DFT results

compound	space group	system	theory	remark	result
TlMn4SbO9	C2/m	-	PBE+U	-	net spin moment 0.93 μ_B/atom
WMoSe2Te2	-	sheet	DFT (r2SCAN)	doubtful	CBM depth below vacuum 4.59 eV
CdPbS2	P3m1	on the lattice of CdHgS2	PBE+D3(BJ)	-	softest optical mode frequency at q = 0 (negative if unstable) -38.45 1/cm
GaAlN2	P4/mmm	-	DFT-PBEsol	-	softest optical mode frequency at q = 0 (negative if unstable) 224.2 1/cm
GeHf5N8	Pm	-	SCAN	doubtful: it includes the strain energy of another functional's geometry	E_form -1.50 eV atom⁻¹
SnSi11	P3m1	-	MACE-MPA-0 (machine-learned potential)	-	E_form 0.06 eV atom⁻¹
InGa2AlO6	R3	-	HSE06@PBE	-	calculated band gap 4.35 eV
SnGe3	P-4m2	under biaxial strain of +2% in the (100) plane	optB88-vdW	-	mean atomic volume 28.0 Å3/atom
NiCoIn	P63/mmc	at 12 GPa	DFT-PBE	doubtful	largest local spin magnetic moment μ_spin 0.408 μB
FeMn3	Pm-3m	-	PET-OMat-S (machine-learned potential)	without LO-TO splitting	highest phonon wavenumber at q = 0 (without LO–TO splitting) 292 1/cm
LiFeS2O8	C2/m	under biaxial strain of +0.75% in the (100) plane	PBE+U	-	net spin moment 0.42 μ_B/atom
PbSnSSe	Amm2	at 2 GPa	DFT (r2SCAN)	-	mean atomic volume 25.6 Å3/atom
GeBiGaS4	I-4m2	-	DFT (LDA)	-	D_calc 5.520 g/cm^3; average nearest-neighbor distance ⟨d_NN⟩ 2.551 Å; cell length a 5.323 Å; lattice parameter c 10.18 Å; average distance from the Ga site to its 6 nearest neighbors 2.576 Å
ScZnInO4	R3m	under biaxial strain of +0.75% in the (11-20) plane	DFT-PBEsol	-	harmonic average of the effective mass of holes over crystal directions 1.864 m_0; elastic strain energy 0.834 meV/atom; mean in-plane stress (negative in compression) 1.562 GPa
Li2InBi	Fm-3m	at 2 GPa	DFT (r2SCAN)	-	mean atomic volume 20.9 Å3/atom
tetragonal Ruddlesden-Popper Sr3Hf2O7	-	under uniaxial strain of -2.4% in the [110] direction	DFT-PBE	-	mean atomic volume 14.8 Å3/atom
GeSi13	R3m	under biaxial strain of +1.2% in the (0001) plane	DFT-PBEsol	-	elastic strain energy 3.774 meV/atom; mean in-plane stress (negative in compression) 2.463 GPa
MnS2	Fd-3m	under uniaxial strain of -0.75% in the [111] direction	DFT-PBE	-	net spin moment 0.96 μ_B/atom
MoReS2Se2	P-6m2	-	r2SCAN+rVV10	-	density of states within about 0.2 eV of the Fermi energy 0.379 states/eV per atom
BaCrSb2	I4/mmm	at 4 GPa	optB88-vdW	-	net spin moment 0.00 μ_B/atom
HfTiV2O8	Pm	under biaxial strain of +2.4% in the (010) plane	HSE03	-	net spin moment 0.17 μ_B/atom
GeSi2O6	C222	-	rigid-ion Morse (force field)	-	softest optical mode frequency at q = 0 (negative if unstable) -60.29 1/cm
HfZrSe4	-	freestanding sheet	DFT-PBE	-	calculated direct gap E_g,dir 0.407 eV
In3GaN4	Pm	under biaxial strain of -1.5% in the (001) plane	CHGNet 0.3.0+D3(BJ) (machine-learned potential)	-	mean atomic volume 14.3 Å3/atom